Calculated properties

| crystal | system | functional | remark | product-complex free energy at 25 °C, referenced to the free reactants [kJ mol⁻¹] |
|---|---|---|---|---|
| combined attack of H₃PO₄ and H₃O⁺ on a Si(OH)F₂-OSiH₃ cluster representing SiO₂ with Si–O bond rupture in aqueous medium | explicit solvation by 3 extra waters, 1 molar etchant in preassociated form, associative channel | r2SCAN-D4/SMD//B3LYP-D4 | this method missed its lab check | 32.4 |
| rupture of the Si–N bond of Si(NH₂)₃-NHSiH₃ (a model cluster for silicon nitride) by a water molecule with the aid of the F⁻ anion in aqueous solution | 1 M etchant, 3 more waters treated explicitly, associative channel | ωB97M-V/C-PCM//B3LYP-D4 | this method missed its lab check | -8.2 |